Calculated properties

SrLa3Al4O12 (P4/mmm) by r2SCAN → E_f -3.43 eV atom⁻¹
SmPd2Pb(10-16) (P63/mmc) by r2SCAN → work function φ 3.37 eV
V36Au12C25 (P31m), compare: mixture by RPBE → GGA-RPBE atomic volume 11.59 Å³ per atom, RPBE enthalpy of formation ΔHf at 0 K -0.415 eV atom⁻¹
Ga20Sn4TeO40 (C2/m) by r²SCANh → calculated band-gap energy (incl. SOC) 2.29 eV, mass per unit volume 5.83 g cm⁻³, formation energy with respect to competing phases 36 meV/atom
La2CuNbO6 (P21/c) by r2SCAN → mass per unit volume 6.44 g cm⁻³, formation energy with respect to competing phases 94 meV/atom, E_coh 6.50 eV atom⁻¹
neodymium aluminate (R-3c) by DD-r²SCANH (remark: 4f levels left out) → calculated bandgap 6.76 eV
Hf4Ta3Sn2C6 (P-3m1) by r2SCAN → mass per unit volume 12.48 g cm⁻³, formation energy with respect to competing phases 45 meV/atom, E_coh 7.55 eV atom⁻¹, electronic DOS g(EF) 0.23 per eV per atom
LiMg2Ni3 (P63/mmc), face: (0 0 1) by r²SCAN, with faces that a learned potential relaxed and DFT didn't → E_f (5 nm NP, from slabs relaxed by MLIP, not DFT) 0.053 eV atom⁻¹
WIr(001) (Pmma) by r2SCAN → Ead (intact H2O, r2SCAN) -0.95 eV
CdAlAsS (Pmn21) by r2SCAN → net magnetization 0.00 μB/atom
LaAsTe(101) (Pnma) by r²SCAN+rVV10 → surface energy 0.84 J m⁻²
BaPd (P63/mmc), compare: structure by RPBE → GGA-RPBE atomic volume 41.12 Å³ per atom, RPBE enthalpy of formation ΔHf at 0 K -0.522 eV atom⁻¹